Simulation summary

Ru(PF2)(PF3)* → Ru(PF2)* + PF3* on Ru(0001)
functional: optB88-vdW//rev-vdW-DF2
remark: this method puts whole depositions too far uphill
surface reaction energy ΔE, each adsorbate in its own cell: 0.04 eV

reaction Mo(CH3C(CH2)(CH3)N)((CH3)3CN)(N(CH3)2)2* → Mo((CH3)3CN)(N(CH3)2)2* + CH3C(CH2)(CH3)N* on Mo(321)
functional: rev-vdW-DF2
remark: this method puts whole depositions too far uphill
surface reaction energy ΔE, each adsorbate in its own cell: -1.59 eV